Calculated properties

compound; symmetry; method; result
Ba3Pd4Bi2Sb2; P-3m1; r2SCAN+rVV10; "unscreened intraband plasma energy 3.69 eV; minimum unscreened plasma energy over polarizations 0.39 eV; lowest plasmon energy ħω_pl 10.71 eV; percentage of solar radiation absorbed by an opaque slab 51 %; fraction of daylight transmitted by a 10-nm-thick film 43 %; hyperbolic window width 0.20 eV"
La4Co3Ga16; P4/mmm; r2SCAN; "unscreened intraband plasma energy 2.46 eV; minimum unscreened plasma energy over polarizations 1.46 eV; lowest plasmon energy ħω_pl 14.15 eV; percentage of solar radiation absorbed by an opaque slab 39 %; fraction of daylight transmitted by a 10-nm-thick film 14 %; hyperbolic window width 0.00 eV"
La3Pd4Zn7; C2/m; r2SCAN; "unscreened intraband plasma energy 3.56 eV; minimum unscreened plasma energy over polarizations 2.85 eV; lowest plasmon energy ħω_pl 12.28 eV; plasmonic figure of merit −ε′/ε″ at 633 nm 0.57; percentage of solar radiation absorbed by an opaque slab 35 %; fraction of daylight transmitted by a 10-nm-thick film 29 %"
SrIn6; P4/nbm; r2SCAN; "unscreened intraband plasma energy 3.76 eV; minimum unscreened plasma energy over polarizations 3.02 eV; lowest plasmon energy ħω_pl 10.89 eV; plasmonic figure of merit −ε′/ε″ at 633 nm 0.28; percentage of solar radiation absorbed by an opaque slab 32 %; fraction of daylight transmitted by a 10-nm-thick film 13 %"